Calculated properties

We ran PBE+U on Rb₂TlCr₃F₁₂ (space group R3̄m, No. 166) and found that its formation energy from the elements is -2.98 eV per atom. When ordered ZnS₀.₅Te₀.₅ (space group P3m1, No. 156) is calculated with DFT-PBEsol, the formation energy from the elements is -0.53 eV per atom. We ran DFT-PBE on ordered BaZr₀.₅Hf₀.₅O₃ (space group P4/mmm, No. 123) (remark: doubtful: it includes the strain energy of another functional's geometry) and found that its formation energy from the elements is -3.36 eV per atom. When A15 niobium-germanium is calculated with PET-OMAD-S (machine-learned potential), the formation energy from the elements is -0.34 eV per atom. We ran SCAN on ordered In₀.₇₅Ga₀.₂₅ (space group Cmmm, No. 65) (remark: doubtful: it includes the strain energy of another functional's geometry) and found that its formation energy from the elements is 0.07 eV per atom. When ordered K₀.₅Li₀.₅BiO₃ (space group R3, No. 146) is calculated with DFT-PBEsol, the formation energy from the elements is -1.12 eV per atom. When Ge2Sc2Te5 (space group P-3m1) is calculated with DFT-r2SCAN (remark: doubtful: it includes the strain energy of another functional's geometry), the formation energy from the elements is -0.75 eV per atom. We ran DFT-PBE on MoReS4 (space group P-6m2) (remark: doubtful: it includes the strain energy of another functional's geometry) and found that its formation energy from the elements is -0.59 eV per atom. We ran PET-OMat-S (machine-learned potential) on ZrTiNb2N4 (space group R3m) and found that its formation energy from the elements is -1.35 eV per atom. We ran DFT-PBEsol on In₆NSb₅ (space group Pm, No. 6) and found that its formation energy from the elements is 0.07 eV per atom. We ran DFT-PBE on CsTiSSe (space group Pmm2, No. 25) (remark: doubtful: it includes the strain energy of another functional's geometry) and found that its formation energy from the elements is -1.01 eV per atom. When TaWCN (space group R3m) is calculated with DFT-PBE (remark: doubtful: it includes the strain energy of another functional's geometry), the formation energy from the elements is -0.33 eV per atom.